First-principles data

Crystal  Space group  System  Functional  Local magnetic moment on Mo [μ_B]  Relaxation volume ΔV_rel [Å^3]  Shortest molybdenum-boron distance [Å]  Shortest molybdenum-hafnium distance [Å]
hexagonal B2 Hf1  P6/mmm, hexagonal  one excess Mo atom, kick-out configuration on an B site  r²SCAN  0  30.8  1.96  2.47